Simulation summary

r²SCAN ΔSCF on r²SCAN+rVV10 geometries run on Co(0001) (clean surface), surface Co atom (bonded to 9 Co, and to As of the adsorbate; 0.1 Å above the adsorbate-free surface's top heavy atom) beside intact adsorbed AsH3, coverage 1.19 per nm² (remark: its lab check passed, but had no case like this; at best metastable, as a reacted form is lower; about the mean of a spin-split line) finished: Co 2p3/2 binding energy shift relative to the substrate peak = -0.03 eV, initial-state term of ΔEB(Co 2p3/2) relative to the substrate line = -0.22 eV, final-state component of the Co 2p3/2 CLS (referenced to the substrate line) = 0.19 eV